Simulation summary

Formula; System; Method; Remark; Segregation energy from a substitutional site in bulk Mo (negative if bound) (most stable site) [eV]
In at the Σ3 (112)[1-10] symmetric tilt grain boundary in bcc Mo; one solute atom per 0.73 nm²; PBEsol; the same calculation in r2SCAN missed its lab check; -0.20